DFT results

Task: estimate the r2SCAN result for MnP-type ZrTe (space group Pnma).
Answer: bulk modulus K 91 GPa

Task: estimate the r2SCAN result for Nd$_{2}$Co$_{2}$SiC (space group Immm).
Answer: bulk modulus K 108 GPa